DFT results

| Crystal | Theory | Remark | E$_{ad}$, free-atom reference (negative for exothermic adsorption) [eV] |
|---|---|---|---|
| isolated Sb adatom on graphene | r²SCAN+rVV10 | not checked against measurements | -0.167 |
| individual Ta atom on the (110) surface of Rh | RPBE | the same calculation in r2SCAN+rVV10 missed its lab check on metal adatoms; the adatom is metastable, as it's lower once it enters or rearranges the surface | -7.916 |
| single W adatom on Cu(100) with Ge in a quarter of its top layer | r²SCAN+rVV10 | this method missed its lab check on metal adatoms; the adatom is metastable, as it's lower once it enters or rearranges the surface; functionals disagree on its spin; the added element's arrangement is assumed | -3.336 |
| one Ti atom adsorbed on the Ir(111) slab with an applied equibiaxial tensile strain of 3% | DFT (PBEsol) | the same calculation in r2SCAN+rVV10 missed its lab check on metal adatoms | -7.518 |
| individual In atom on the (0001) surface of Mg | r²SCAN+rVV10 | this method missed its lab check on metal adatoms | -2.053 |
| single tungsten adatom supported on monolayer HfSe$_2$ in the 1T phase | r²SCAN+rVV10 | this method missed its lab check on metal adatoms | -4.053 |
| individual F atom on the (211) surface of Mo | r²SCAN+rVV10 | not checked against measurements; the slab's magnetism may be an artefact | -5.812 |
| a single In adatom on Al(100) | RPBE | the same calculation in r2SCAN+rVV10 missed its lab check on metal adatoms | -2.188 |
| isolated Ru adatom on a pseudomorphic Cu monolayer on Pt(111) | RPBE | the same calculation in r2SCAN+rVV10 missed its lab check on metal adatoms; the adatom is metastable, as it's lower once it enters or rearranges the surface; it's partly embedded in the top layer; functionals disagree on its spin; the added element's arrangement is assumed | -3.028 |
| a single S adatom on bare tetragonal W2N(001), of the β-Mo2N type | r²SCAN+rVV10 | not checked against measurements; the slab's magnetism may be an artefact; the surface is metastable, as it has a lower form | -6.223 |
| a single Mg adatom on bare NiSi(010), in the setting Pnma, whose b is the shortest axis | RPBE | the same calculation in r2SCAN+rVV10 missed its lab check on metal adatoms; probably depends on the cell's size; the thin slab distorts; the surface is metastable, as it has a lower form | -2.000 |
| individual H atom on the (100) surface of Fe | RPBE | not checked against measurements | -2.533 |
| one adsorbed Nb atom on the bare (100) surface of TaC | rev-vdW-DF2 | the same calculation in r2SCAN+rVV10 missed its lab check on metal adatoms | -4.848 |
| a single P adatom on monolayer 1T-ZrS2 | DFT (PBEsol) | not checked against measurements | -2.206 |
| individual Ni atom on the (0001) surface of Os | r²SCAN+rVV10 | this method missed its lab check on metal adatoms | -4.437 |
| individual Ag atom on the (10-10) surface of Ru | r²SCAN+rVV10 | this method missed its lab check on metal adatoms; the slab's magnetism may be an artefact | -3.243 |
| single Ru adatom on a monolayer of Ru adopting the in-plane lattice of W(110) | RPBE | the same calculation in r2SCAN+rVV10 missed its lab check on metal adatoms; the clean slab's structure differs between functionals; the added element's arrangement is assumed | -4.782 |
| a single Ni adatom on Nb(110) | DFT (PBEsol) | the same calculation in r2SCAN+rVV10 missed its lab check on metal adatoms | -5.166 |
| Ta/WC(0001) (W-terminated, clean), single adatom | rev-vdW-DF2 | the same calculation in r2SCAN+rVV10 missed its lab check on metal adatoms | -6.638 |
| single lead adatom supported on monolayer HfS$_2$ in the 1T phase | DFT (PBEsol) | the same calculation in r2SCAN+rVV10 missed its lab check on metal adatoms | -2.555 |
| lone Pb adatom on Cl/Si(111) with every first-layer Si atom bearing one Cl | rev-vdW-DF2 | the same calculation in r2SCAN+rVV10 missed its lab check on metal adatoms | -1.133 |
| single W atom adsorbed on Ti(0001) at a biaxial strain of −1.5% | DFT (PBEsol) | the same calculation in r2SCAN+rVV10 missed its lab check on metal adatoms; the program warned about an electronic state; functionals disagree on its spin | -6.915 |
| a single Mg adatom on bare cubic TaN(100), distorted | RPBE | the same calculation in r2SCAN+rVV10 missed its lab check on metal adatoms; a soft, vacancy-free slab, unlike the real crystal | -0.704 |
| a single Os adatom on Zn(0001) | r²SCAN+rVV10 | this method missed its lab check on metal adatoms; the adatom is partly embedded, or the surface buckles under it | -4.585 |
| single O adatom on 1L-MoTe$_2$ | HSE06+D3(BJ)//r²SCAN+rVV10 | not checked against measurements | -2.522 |
| individual P atom on the (100) surface of Pd | r²SCAN+rVV10 | not checked against measurements; the slab's magnetism may be an artefact | -6.451 |
| a single Ni adatom on Au(100) | DFT (PBEsol) | the same calculation in r2SCAN+rVV10 missed its lab check on metal adatoms | -4.232 |
| single tin adatom supported on monolayer PtS$_2$ in the 1T phase | DFT (PBEsol) | the same calculation in r2SCAN+rVV10 missed its lab check on metal adatoms | -1.950 |
| single Ir adatom on 1L-WS$_2$ | HSE06+D3(BJ)//r²SCAN+rVV10 | the same calculation in r2SCAN+rVV10 missed its lab check on metal adatoms | -2.744 |
| single Co atom adsorbed on a pseudomorphic Mo bilayer on Ta(110) | r²SCAN+rVV10 | this method missed its lab check on metal adatoms; the added element's arrangement is assumed | -4.096 |
| lone V ad-atom on Ni(111) | RPBE | the same calculation in r2SCAN+rVV10 missed its lab check on metal adatoms; functionals disagree on its spin | -3.605 |
| one adsorbed N atom on the bare (110) surface of InP | r²SCAN+rVV10 | not checked against measurements; the adatom is metastable, as it's lower once it enters or rearranges the surface | -2.916 |